MgMo₂Si₂(001) surface in P4/mbm, top layer half a layer of MgSi₂, then 2 Mo
functional: DFT-r2SCAN
tensile surface stress averaged over directions: 1.9 N/m

BaBi₂B₄O₁₀(001) surface in P2₁/c, top layer O, then BO₃, BiO, BaBi, O, B, 2 B, O, O, 2 O, 2 O, O, O, 2 B, B, O and BaBi₂O
functional: DFT-r2SCAN
tensile surface stress averaged over directions: 0.8 N/m

GaAlS3 in Cc, (010) surface, ending in GaS (out of GaAlS3) over AlS2 (out of GaAlS3) and GaAlS3
functional: DFT-r2SCAN
tensile surface stress averaged over directions: -0.5 N/m

Mo2MnB2 in P4/mbm, (201) surface, ending in B over Mo
functional: DFT-r2SCAN
tensile surface stress averaged over directions: 3.0 N/m

platinum monosilicide(100) surface in P4/nmm, top layer PtSi, then PtSi
functional: DFT-r2SCAN
tensile surface stress averaged over directions: 0.8 N/m

NbFe4Ru in F-43m, (110) surface, ending in half a plane of Fe over NbFe2Ru
functional: DFT-r2SCAN
tensile surface stress averaged over directions: 2.5 N/m

SrLa₃O₄Se₃(010) surface in Amm2, top layer SrLa₃O₄Se₃, then SrLa₃O₄Se₃
functional: DFT-r2SCAN
tensile surface stress averaged over directions: -0.6 N/m

IGZO(110) surface in Cmcm, top layer ZnGa, then O
functional: DFT-r2SCAN
tensile surface stress averaged over directions: -0.1 N/m

BaLa₂ZnS₅(101) surface in I4/mcm, top layer half a layer of S, then S and La
functional: DFT-r2SCAN
tensile surface stress averaged over directions: 0.1 N/m

PrMoO₄Br(001) surface in P-1, top layer O, then Br and Mo
functional: DFT-r2SCAN
remark: 4f levels left out
tensile surface stress averaged over directions: 1.0 N/m

CaO2 in C2/c, (110) surface, ending in CaO over 2 O
functional: DFT-r2SCAN
tensile surface stress averaged over directions: 0.6 N/m

Ba₂P₇Br(010) surface in P2₁/m, top layer half a layer of P, then P, Ba₂P₃Br, P, 2 P and P
functional: r2SCAN+rVV10
tensile surface stress averaged over directions: 0.1 N/m

ZrI3 in P63/mcm, (21-30) surface, ending in 0.5 I (out of ZrI) over half a plane of I, half a plane of I, ZrI0.5 (out of ZrI) and I
functional: r2SCAN+rVV10
tensile surface stress averaged over directions: -0.1 N/m

yttrium hexaboride(111) surface in Pm-3m, top layer 3 B, then Y
functional: DFT-r2SCAN
tensile surface stress averaged over directions: 0.8 N/m

L10 FePt in P4/mmm, (101) surface, ending in FePt over FePt
functional: DFT-r2SCAN
tensile surface stress averaged over directions: 3.2 N/m

SmAgAs2 in P4/nmm, (001) surface, ending in half a plane of As over Sm
functional: DFT-r2SCAN
tensile surface stress averaged over directions: -0.4 N/m

CePd₂As₂(001) surface in I4/mmm, top layer half a layer of Ce, then As
functional: DFT-r2SCAN
tensile surface stress averaged over directions: 1.4 N/m

Ta₃W(101) surface in Immm, top layer half a layer of W, then Ta
functional: DFT-r2SCAN
tensile surface stress averaged over directions: 2.9 N/m

Ba₆PtRu₂O₁₂Cl₂(0001) surface in P-3m1, top layer Cl, then Ba
functional: DFT-r2SCAN
tensile surface stress averaged over directions: 0.4 N/m

stannite-type Cu₂CdGeTe₄(101) surface, top layer half a layer of Cd, then Te
functional: r2SCAN+rVV10
tensile surface stress averaged over directions: -0.2 N/m

ErPdP in Pnma, (001) surface, ending in Pd over P
functional: DFT-r2SCAN
tensile surface stress averaged over directions: 1.1 N/m

cubic Laves phase NbCr₂(100) surface, top layer half a layer of Cr, then Nb
functional: DFT-r2SCAN
tensile surface stress averaged over directions: 4.3 N/m

Zr₂Cr₄Si₅(101) surface in Ibam, top layer Si, then Zr and Si
functional: DFT-r2SCAN
tensile surface stress averaged over directions: 0.7 N/m

ilmenite-type CuVO₃(20-25) surface in R-3, top layer 2 O, then Cu
functional: DFT-r2SCAN
tensile surface stress averaged over directions: 0.5 N/m